Crystal  Symmetry  Method  Result
Cs2Mo3O12Se  No. 173  DFT-r2SCAN  ⟨V_Bader⟩(Cs) 36.1 Å3; ⟨V_Bader⟩(Mo) 8.9 Å3; ⟨V_Bader⟩(Se) 14.7 Å3; ⟨V_Bader⟩(O) 14.8 Å3
CaIn6Ga2  C2/m  DFT-r2SCAN  ⟨V_Bader⟩(Ca) 14.5 Å3; ⟨V_Bader⟩(In) 26.9 Å3; ⟨V_Bader⟩(Ga) 23.8 Å3